First-principles data

We ran HISS on the vacancy-nitrogen pair (V_{Zn}–N_{O}) in InGaZnO4 (IGZO) in P2/m, No. 10 (with its cations ordered, on the O site with 3 In + 1 Zn neighbours at a mean 2.12 Å, and after taking an electron on the O site with 2 Ga + 2 Zn neighbours at a mean 1.99 Å, net spin 0 μB at charge +3 and 1 μB at charge +2) (remark: it has rearranged away from the named sites; the same atoms are lower as another defect; an unsure charge correction; such barriers missed their lab check, and real ones can be far lower) and found that its Marcus barrier for electron capture in charge state +3 is 0.00 eV, its hole capture barrier E_b (classical, CCD, initial charge state q = +2) is 0.06 eV and its hole capture barrier from Marcus theory (initial charge state +2) is 0.03 eV.